Computed values

Compound  Space group  Theory  Remark  Energy of mixing from Nb2O5 and Ta2O5 in the C2/c structure [meV/atom]
TaNbO5  P-1  PBE  doubtful: it includes the strain energy of another functional's geometry  1.602